Computed values

Formula & Symmetry & Functional & Remark & Highest zone-center phonon frequency [cm⁻¹] \\
\hline
WCu4 & R-3m & DFT-PBEsol & without LO-TO splitting & 252 \\
MgCd$_{3}$S$_{2}$Se$_{2}$ & No. 160 & DFT-PBEsol & without LO-TO splitting & 313 \\
Ni2AuIn2 & P3m1 & DFT-PBEsol & without LO-TO splitting & 236 \\
cubic UK$_2$Br$_6$ & Fm-3m & PET-OMat-S (machine-learned potential) & without LO-TO splitting & 184 \\